PBEsol gives Ga₂Rh (P4/mmm) an electronic DOS in a window of about ±0.2 eV centered on the Fermi energy of 0.465 states/eV per atom and a mean Fermi speed of 6.834 10⁵ m/s.
PBEsol gives In₂FeS₄ (I4̄) (-1.5% (110) biaxial strain) an electronic DOS in a window of about ±0.2 eV centered on the Fermi energy of 0.519 states/eV per atom, a spin polarization around the Fermi energy of -99.98 %, a max. atomic spin moment m_s of 3.161 Bohr magnetons, an elastic strain energy of 2.522 meV atom⁻¹ and a mean in-plane stress σ_∥ (positive = tensile) of -1.108 GPa.
rMS-RPBEl gives CoIrNb₆ (I4/mmm) an electronic DOS in a window of about ±0.2 eV centered on the Fermi energy of 0.962 states/eV per atom.
PBEsol gives VLiCs₂I₆ (P3̄m1) (+3% axial strain in the [0001] direction) an electronic DOS in a window of about ±0.2 eV centered on the Fermi energy of 0.677 states/eV per atom, a spin polarization around the Fermi energy of 100 %, a max. atomic spin moment m_s of 1.871 Bohr magnetons, an elastic strain energy of 2.276 meV atom⁻¹ and a uniaxial stress (+ tensile, − compressive) of 0.601 GPa.
vdW-DF-cx gives PbGe₉ (I4̄m2) an electronic DOS in a window of about ±0.2 eV centered on the Fermi energy of 0.068 states/eV per atom.
r²SCAN predicts that Ni₃Nb (Pmmn) (strained +2.25% in shear between [010] and [100]) has an electronic DOS in a window of about ±0.2 eV centered on the Fermi energy of 0.616 states/eV per atom, an elastic strain energy of 1.170 meV atom⁻¹ and a τ of 1.330 GPa.
HSE06 predicts that Ag₇Cu₂ (P3̄1m) (under an applied pressure of 6 GPa) has an electronic DOS in a window of about ±0.2 eV centered on the Fermi energy of 0.200 states/eV per atom.
MS-PBEl gives BiCdAu₆ (Pmm2) an electronic DOS in a window of about ±0.2 eV centered on the Fermi energy of 0.237 states/eV per atom.
r²SCAN predicts that FeTi₄Zr₂As₂ (Amm2) has an electronic DOS in a window of about ±0.2 eV centered on the Fermi energy of 0.904 states/eV per atom.
PBEsol predicts that NiPtGa₂N (P4/mmm) (under an applied pressure of 10 GPa) has an electronic DOS in a window of about ±0.2 eV centered on the Fermi energy of 0.380 states/eV per atom, a modulus of rigidity (Hill average) of 30.82 GPa, a VRH-averaged elastic modulus E of 88.21 GPa, an elastic constant C11 of 246.1 GPa, an elastic constant C12 of 186.4 GPa and an elastic constant C13 of 166.4 GPa.
MS1 predicts that SnAu₂Mn (Fm3̄m) (+0.75% axial strain in the [111] direction) has an electronic DOS in a window of about ±0.2 eV centered on the Fermi energy of 0.253 states/eV per atom, a mean Fermi speed of 9.502 10⁵ m/s, a spin polarization around the Fermi energy of -34.09 % and a max. atomic spin moment m_s of 4.165 Bohr magnetons.
LDA gives CsCl-type YP an electronic DOS in a window of about ±0.2 eV centered on the Fermi energy of 0.492 states/eV per atom.
sX-LDA gives SrLaZn2Si2 (P-3m1) an electronic DOS in a window of about ±0.2 eV centered on the Fermi energy of 0.396 states/eV per atom.
LDA gives InPtZrLi (P4/nmm) an electronic DOS in a window of about ±0.2 eV centered on the Fermi energy of 0.188 states/eV per atom.
HSE06 predicts that Li₃SbTe₄ (Cmmm) has an electronic DOS in a window of about ±0.2 eV centered on the Fermi energy of 0.170 states/eV per atom.
LDA predicts that Ti3HfC4 (Cmmm) (-3% biaxial strain in the (001) plane) has an electronic DOS in a window of about ±0.2 eV centered on the Fermi energy of 0.151 states/eV per atom.